compound & system & method & remark & result \\
\hline
elementary step Ti(CH$_{3}$)Cl$_{3}$* + SiI$_{3}$* → Ti(CH$_{3}$)Cl$_{2}$* + SiClI$_{3}$* on Si-terminated C54-TiSi$_{2}$(111) & - & optB88-vdW//rev-vdW-DF2 & the same calculation in rev-vdW-DF2 missed its lab check; close to its periodic image, so may depend on the cell's size; further bonds break past the saddle; the top lies below the separated reactants or products & activation energy relative to the separately adsorbed reactants 1.19 eV \\
c-elemental silicon & Y on a lattice site (Y$_{Si}$), Δμ$_{i}$ = 0 for all elements, relative to the elemental phases & DFT-HSE06 & not converged with the cell's size; a hybrid suits this metal reservoir poorly; not checked against measurements & ΔE$_{f}$(q = +1) with the Fermi energy at the VBM 2.15 eV; ΔE$_{f}$(q = 0) with the Fermi energy at the VBM 2.52 eV \\
amorphous SiO$_{2}$ with a surface OH concentration of 4.1 × 10¹⁴ cm⁻² & etch step (*O)SiF3 + FNO(g) → *ONO + SiF4(g) (FNO breaking the last Si-O back bond; once the site has reacted with 2 HF), scission of the 1.60 Å bond at the Si with starting bonds Si-F 1.56, 1.57, 1.57 Å and Si-O 1.60 Å, in-plane cell area 1.45 nm² & RPBE//r2SCAN+rVV10 & not checked against measurements; one patch of a glass that a learned potential made; one site of one small amorphous model; the surface is metastable, as it has a lower form & energy of adsorption before reaction (negative = favourable) 0.01 eV; ΣE(isolated products) − ΣE(isolated reactants) -0.17 eV; reaction energy before product desorption (relative to isolated reactants) 0.31 eV; desorption energy E$_{des}$ of the volatile product -0.48 eV \\
amorphous HfO$_{2}$ with 6.7×10¹⁴ OH/cm² & reaction C3H9OSi* + H2O → C3H10OSi + OH* at a full inhibitor layer of hexamethyldisilazane (bound by SiMe3(NHSiMe3) + H* → SiC3H9* + SiC3H11N; 2.5 per nm²), A = 1.19 nm² per cell & optB88-vdW//r2SCAN+rVV10 & r2SCAN+rVV10 missed its lab check on layers' densities and losses; one patch of a glass that a learned potential made & surface reaction barrier starting from the adsorbed state 1.07 eV; E$_{TS}$ relative to the separated reactants 0.12 eV; ΔE$_{rxn}$ (separated reactants → adsorbed products) -0.14 eV; ΔE$_{r}$ for non-interacting reactants going to non-interacting products 0.59 eV; energy required to desorb the gaseous product 0.74 eV \\